With DFT (r2SCAN), we obtain for Sc2HfNiCu2Al3 [Imm2] a formation energy per atom of -0.55 eV/atom. With PET-OMat-S (machine-learned potential), we obtain for Cr2TiW2N5 [P3m1] (ordered P3m1 structure with 5% unlike-atom pairs) a formation energy per atom of -0.68 eV/atom.